Q: What does r2SCAN+rVV10 give for a vacuum-separated Hf0.5Zr0.5O2 (-101) slab containing 8 cation layers and constructed from the monoclinic structure (space group P21/c) (35 Å² in-plane cell with alternate Hf and Zr layers, 3 O removed and 3 NH substituted at each of the two surfaces) (remark: not checked against measurements)?
A: The mean nearest-neighbor cation–anion distance in cation layer 1 from the surface (two-face average) is 2.134 Å, the mean nearest-neighbor cation–anion distance in cation layer 2 from the surface (two-face average) is 2.154 Å, the mean nearest-neighbor cation–anion distance in cation layer 3 from the surface (two-face average) is 2.151 Å and the mean nearest-neighbor cation–anion distance in cation layer 4 from the surface (two-face average) is 2.135 Å.

Q: What does r2SCAN+rVV10 give for a free-standing (112) film of 8 cation layers cut from tetragonal (P42/nmc) HfO2 (indexed on a 3.6 × 3.6 × 5.2 Å cell, bare) (remark: not checked against measurements; it may have no barrier to the lower form; only metastable)?
A: The average nearest-neighbour bond length in cation plane 1 starting from the higher-vacuum-level face is 2.073 Å, the average nearest-neighbour bond length in cation plane 2 starting from the higher-vacuum-level face is 2.132 Å, the average nearest-neighbour bond length in cation plane 3 starting from the higher-vacuum-level face is 2.124 Å, the average nearest-neighbour bond length in cation plane 4 starting from the higher-vacuum-level face is 2.148 Å, the average nearest-neighbour bond length in cation plane 5 starting from the higher-vacuum-level face is 2.151 Å and the average nearest-neighbour bond length in cation plane 6 starting from the higher-vacuum-level face is 2.122 Å.

Q: What does r2SCAN+rVV10 give for an unsupported (101) nanosheet comprising 10 cationic layers of orthorhombic Pca21-ZrO2 (bare slab, polar direction along c, face labels follow the polarization of the bulk-truncated structure) (remark: not checked against measurements; the film left that phase as it relaxed, and what it became depends on the search)?
A: The layer-averaged bond length for cation layer 1 (layer 1 at the positive polar face) is 2.074 Å, the layer-averaged bond length for cation layer 2 (layer 1 at the positive polar face) is 2.142 Å, the layer-averaged bond length for cation layer 3 (layer 1 at the positive polar face) is 2.143 Å, the layer-averaged bond length for cation layer 4 (layer 1 at the positive polar face) is 2.147 Å, the layer-averaged bond length for cation layer 5 (layer 1 at the positive polar face) is 2.147 Å and the layer-averaged bond length for cation layer 6 (layer 1 at the positive polar face) is 2.147 Å.